Within PET-MAD corrected by r2SCAN, CaRu₂C₂ (space group Fddd, no. 70) (temperature: 1600) is found to have a difference between the highest and lowest linear thermal expansion coefficients along the crystallographic axes over 300–1600 K, from molecular dynamics with a DFT-corrected machine-learning potential of 11.4 10⁻⁶/K.